Simulation summary

gaseous Nb(SiMe3)F4 (name: tetrafluoro(trimethylsilyl)niobium) was studied in ωB97X-D3(BJ), where its internuclear separation R(Nb–Si) equals 2.608 angstrom, its shortest central atom–ligand distance d(Nb–F) equals 1.854 angstrom, its maximum Nb–F distance (central atom to ligand) equals 1.877 angstrom, its narrowest F–Nb–F angle equals 93 degrees, its maximum bond angle θ(F-Nb-F) equals 163 degrees and its minimum bond angle θ(F–Nb–Si) equals 79 degrees.